First-principles data

With AM05, we obtain for tetragonal NiPtFeMo [I-4m2] a net magnetic moment μ of 0.51 μ_B/atom.

Calculations on the (010) surface of W2Mo2Co [Cm] (4.7 Å film) with r2SCAN yield a net magnetic moment μ of 0.37 μ_B/atom.

With PBEsol, we obtain for the orthorhombic CuPSe(001) surface [Pnma] (thickness t = 5.4 Å) a calculated E_gap of 0.00 eV.

With HSE06, we obtain for the orthorhombic Cu2Au3Pd3(100) surface [Immm] (thickness t = 9.8 Å) a near-Fermi-level density of states (DOS, window half-width ≈ 0.2 eV) of 0.242 states/eV per atom.

With HSE06, we obtain for a sheet of ZrSeTe an ionization potential (IP) of 5.32 eV.

With PBEsol, we obtain for neutral antisite Zn on the Bi sublattice (site 1 of 2) in tetragonal Bi5ZnSr8 [I-4] (28-atom supercell, referenced to the pure elements) a defect formation enthalpy ΔH_f of 2.57 eV.

With v2-sregTM, we obtain for a (11-20) film of BiHgAs (ca. 8 Å thick, outermost mercury exchanged for indium) an electron work function of 3.85 eV.

With r2SCAN+rVV10, we obtain for the trigonal Y3AsS2(10-10) surface [P-3m1] (thickness t = 3.4 Å) (remark: doubtful) a near-Fermi-level density of states (DOS, window half-width ≈ 0.2 eV) of 0.096 states/eV per atom.

With PBEsol, we obtain for the tetragonal AlNbC(110) surface [P4/nmm] (thickness t = 11.1 Å) an electron work function of 3.88 eV.

With LAK, we obtain for Ga incorporated on the Si sublattice in ε-FeSi-type nickel monosilicide (with 12.5% gallium) a near-Fermi-level density of states (DOS, window half-width ≈ 0.4 eV) of 0.291 states/eV per atom.

Calculations on cubic Sc4As3Se [Pm-3m] with HSE06 yield an average volume per atom of 20.3 Å^3/atom.

With PET-MAD-S 1.6 (machine-learned potential), we obtain for tetragonal ordered Zr0.5Ti1.5Ge [I4mm] an average volume per atom of 17.3 Å^3/atom.

With r2SCAN+rVV10, we obtain for the NiAs-type cobalt monoantimonide(11-20) surface (thickness t = 5.7 Å) (remark: doubtful) a near-Fermi-level density of states (DOS, window half-width ≈ 0.4 eV) of 0.776 states/eV per atom, a DOS spin polarization near E_F of -18.85 % and a maximum local spin moment of 1.469 μB.

Calculations on Cl incorporated on the Br sublattice in triclinic AuSe6Br2 [P-1] (1 of 6 replaced) with r2SCAN+D3(BJ) yield a lattice parameter a of 4.306 Å, a lattice parameter b of 7.741 Å, a unit-cell edge length c of 8.005 Å, a mean distance between the dopant and the closest atom of 2.454 Å and an atomic volume change ΔΩ/Ω_0 of -0.471 %.

Calculations on Pb incorporated on the Zr sublattice in rhombohedral NbZr3Hf3N8 [R-3m] (1 of 6 replaced) with rev-vdW-DF2 yield a near-Fermi-level density of states (DOS, window half-width ≈ 0.4 eV) of 0.260 states/eV per atom.

With PBEsol, we obtain for Hg substituting for Ga (site 2 of 3) in Ga3AlP2Sb2 [Pmm2] (8.33% Hg) a calculated electronic gap between occupied and empty levels of 0.000 eV.

Calculations on Ga incorporated on the Sn sublattice (site 1 of 4) in tetragonal Sn5Mg3O8 [P4mm] (1 of 10 replaced) with r2SCAN+rVV10 yield a lattice parameter a of 5.439 Å, a unit-cell edge length c of 8.876 Å, a mean dopant–neighbour distance over the 4 closest atoms of 2.043 Å and an atomic volume change ΔΩ/Ω_0 of -0.949 %.

Calculations on Ca incorporated on the La sublattice (8-fold site) in orthorhombic TaLaN2O [Pmc21] (1 of 8 replaced) with PBEsol yield a ΔE_sub of 2.49 eV.

With vdW-DF-cx, we obtain for the cubic BiPdCa(110) surface [F-43m] (thickness t = 11.8 Å) an electron work function of 3.74 eV.

With r2SCAN+SOC, we obtain for Ag incorporated on the Mg sublattice in cubic Cu4PtMg [F-43m] (1 of 4 replaced) a near-Fermi-level density of states (DOS, window half-width ≈ 0.4 eV) of 0.348 states/eV per atom.

Calculations on LaHf2Ir2 [I4/mmm] with LDA yield a near-Fermi-level density of states (DOS, window half-width ≈ 0.4 eV) of 0.794 states/eV per atom.

With r2SCAN, we obtain for B incorporated on the C sublattice (site 1 of 2) in monoclinic Hf5C4O [C2/m] (1 of 12 replaced) a ΔE_sub of 1.08 eV.

With AM05, we obtain for rhombohedral Pt2V3Ta3 [R32] a calculated E_gap of 0.00 eV.

With r2SCAN+SOC, we obtain for In substituting for Zn in ZnIr2Te4 [I41/amd] (1 in 4) (remark: doubtful: it includes the strain energy of another functional's geometry) a ΔE_sub of 0.70 eV.

With r2SCAN, we obtain for a neutral Bi interstitial in trigonal BiRu2O6 [P-31m] (27-atom supercell, referenced to the pure elements) a defect formation enthalpy ΔH_f of 1.09 eV.

Calculations on the orthorhombic ordered GaP0.6As0.4(010) surface [Imm2] (thickness t = 9.8 Å) with TASK yield an E_vac − E_CBM of 3.69 eV.

With r2SCAN+SOC, we obtain for Sn substituting for Ga in Ca2Mg3Ga [R-3m] (1 in 4) a near-Fermi-level density of states (DOS, window half-width ≈ 0.4 eV) of 0.562 states/eV per atom.

Calculations on Nb incorporated on the In sublattice (site 2 of 2) in tetragonal In5Ti2 [P4/mbm] (with 10% niobium) with optB86b-vdW yield a near-Fermi-level density of states (DOS, window half-width ≈ 0.4 eV) of 0.782 states/eV per atom.

With PET-OMat-S (machine-learned potential), we obtain for Rh incorporated on the Ru sublattice in pyrite-type ruthenia (1 of 8 replaced) a ΔE_sub of 0.46 eV.

Calculations on CaWO4 [P2/c] with HSE06 yield a calculated largest energy gap near the Fermi level of 4.977 eV and a calculated electronic gap between occupied and empty levels of 4.977 eV.

With vdW-DF-cx, we obtain for Sr incorporated on the Ca sublattice (14-fold site) in hexagonal Ca5As3 [P63/mcm] (1 of 20 replaced) (remark: doubtful: it includes the strain energy of another functional's geometry) a ΔE_sub of 0.11 eV.

Calculations on Ni6InSb [P4/mmm] with r2SCAN+rVV10 (remark: doubtful: the average over energy may be far from the value at the Fermi level itself, and can even change the other way) yield a near-Fermi-level density of states (DOS, window half-width ≈ 0.4 eV) of 0.781 states/eV per atom.